First-principles data

| compound | functional | lg(k_rev/s⁻¹) at 300 °C, site-normalised, unit coverages | log10 of the reactive sticking coefficient at 300 °C |
|---|---|---|---|
| reaction cyclo[CH(SiH3)CHCHCHCH]* → (Cp)* + SiH3* on Sc/Si-terminated ScSi(010) (axes c < a < b) | harmonic transition-state theory on RPBE//rev-vdW-DF2 | -0.5 | -0.4 |